DFT results

DFT (r2SCAN) gives orthorhombic ordered SiAs$_{0.5}$P$_{0.5}$ (space group No. 38) (using the Ge$_2$AsP cell parameters) an average nearest-neighbor distance ⟨d$_{NN}$⟩ of 2.407 Å and a ⟨d$_{NN}$⟩ (Si site, 5-fold coordination) of 2.568 Å.
DFT (r2SCAN) gives tetragonal SrBaSb (space group No. 139) (using the SrCaSb cell parameters) an average nearest-neighbor distance ⟨d$_{NN}$⟩ of 3.241 Å and a ⟨d$_{NN}$⟩ (Ba site, 12-fold coordination) of 3.626 Å.
DFT (r2SCAN) predicts that trigonal Hg$_7$Ag$_2$ (space group No. 162) (using the Au$_7$Ag$_2$ cell parameters) has an average nearest-neighbor distance ⟨d$_{NN}$⟩ of 2.871 Å and a ⟨d$_{NN}$⟩ (Hg site, 12-fold coordination) of 2.917 Å.
DFT (r2SCAN) gives tetragonal Mo$_4$Ru$_5$Al (space group No. 123) ([100]–[001] shear strain: +2.25%) an average nearest-neighbor distance ⟨d$_{NN}$⟩ of 2.651 Å, a minimum first-shell coordination distance d$_{min}$ of Mo of 2.652 Å and a first-shell Mo bond distance (max.) of 2.826 Å.
DFT (r2SCAN) predicts that tetragonal ScAg$_5$As (space group No. 123) ((001)-plane biaxial strain: +2%, cell clamped out of plane) has an average nearest-neighbor distance ⟨d$_{NN}$⟩ of 2.814 Å, a minimum first-shell coordination distance d$_{min}$ of Sc of 2.966 Å and a first-shell Sc bond distance (max.) of 3.086 Å.
DFT (r2SCAN) gives tetragonal TaMoN (space group No. 129) (+2% uniaxial deformation along [001], cell otherwise fixed) an average nearest-neighbor distance ⟨d$_{NN}$⟩ of 2.213 Å, a minimum first-shell coordination distance d$_{min}$ of N of 2.206 Å and a first-shell N bond distance (max.) of 2.321 Å.
rev-vdW-DF2 gives hexagonal HgO (space group No. 186) an average nearest-neighbor distance ⟨d$_{NN}$⟩ of 2.248 Å, a unit-cell parameter a of 3.834 Å, a lattice parameter c of 5.609 Å and a shortest Hg–X distance (X any atom) of 2.248 Å.
DFT (r2SCAN) predicts that perovskite LaTiO$_3$ (space group No. 62) ([010]–[001] shear strain: +4.5%) has an average nearest-neighbor distance ⟨d$_{NN}$⟩ of 2.101 Å, a minimum first-shell coordination distance d$_{min}$ of La of 2.470 Å and a first-shell La bond distance (max.) of 2.782 Å.